First-principles data

We ran r²SCAN+rVV10 on Hg2AlSbCl4 (Pbcn) and found that its quadrupole coupling size (Sb) is 43.3 MHz and its highest NQR line (Sb) is 12.1 MHz. We ran r2SCAN meta-GGA on TiCuSn (P6_3/mmc) and found that its quadrupole coupling size (Cu) is 3.19 MHz, its highest NQR line (Cu) is 1.60 MHz, its field gradient Vzz (Sn) is 10.7 ×10²¹ V/m² and its field gradient's asymmetry (Sn) is 0.01. We ran r2SCAN meta-GGA on Mg3CrTa3N8 (R-3m) and found that its quadrupole coupling size (Cr) is 7.44 MHz, its highest NQR line (Cr) is 3.72 MHz, its field gradient Vzz (Ta) is 17.0 ×10²¹ V/m², its field gradient's asymmetry (Ta) is 0.41, its quadrupole coupling size (Ta) is 1306 MHz and its highest NQR line (Ta) is 275 MHz. When CrCoAs (P-62m) is calculated with r2SCAN meta-GGA, the quadrupole coupling size (Co) is 16.3 MHz and the highest NQR line (Co) is 3.42 MHz. We ran r²SCAN+rVV10 on SrLaCuTe2Se (Cmcm) and found that its quadrupole coupling size (La) is 16.1 MHz, its highest NQR line (La) is 3.44 MHz, its field gradient Vzz (Cu) is -0.97 ×10²¹ V/m², its field gradient's asymmetry (Cu) is 0.36, its quadrupole coupling size (Cu) is 5.15 MHz and its highest NQR line (Cu) is 2.63 MHz. We ran r2SCAN meta-GGA on GeV4Se8 (I-4m2) and found that its quadrupole coupling size (V) is 3.56 MHz and its highest NQR line (V) is 0.720 MHz. When Hf2CrB6 (P6/mmm) is calculated with r2SCAN meta-GGA, the quadrupole coupling size (Cr) is 9.31 MHz, the highest NQR line (Cr) is 4.66 MHz, the field gradient Vzz (B) is -0.51 ×10²¹ V/m², the field gradient's asymmetry (B) is 0.16, the quadrupole coupling size (B) is 0.505 MHz and the highest NQR line (B) is 0.253 MHz. We ran r2SCAN meta-GGA on Na3CuTi3S8 (R-3m) and found that its quadrupole coupling size (Cu) is 11.2 MHz, its highest NQR line (Cu) is 5.58 MHz, its field gradient Vzz (Ti) is 3.19 ×10²¹ V/m², its field gradient's asymmetry (Ti) is 0.08, its quadrupole coupling size (Ti) is 19.1 MHz and its highest NQR line (Ti) is 4.08 MHz. When Ba2CuO4 (I4/mmm) is calculated with r2SCAN meta-GGA, the quadrupole coupling size (Cu) is 10.5 MHz and the highest NQR line (Cu) is 5.27 MHz. When Mg14MnVO16 (Pmmm) is calculated with r²SCAN+U, the quadrupole coupling size (V) is 1.78 MHz and the highest NQR line (V) is 0.357 MHz. When RbNaO (P4/nmm) is calculated with r2SCAN meta-GGA, the quadrupole coupling size (Na) is 1.52 MHz, the highest NQR line (Na) is 0.762 MHz, the field gradient Vzz (O) is 0.25 ×10²¹ V/m², the field gradient's asymmetry (O) is 0.00, the quadrupole coupling size (O) is 0.155 MHz and the highest NQR line (O) is 0.046 MHz. We ran r2SCAN meta-GGA on LaPtAlGe2 (I4mm) and found that its quadrupole coupling size (Al) is 8.92 MHz, its highest NQR line (Al) is 2.68 MHz, its field gradient Vzz (Ge) is -8.22 ×10²¹ V/m², its field gradient's asymmetry (Ge) is 0.70, its quadrupole coupling size (Ge) is 39.0 MHz and its highest NQR line (Ge) is 6.23 MHz.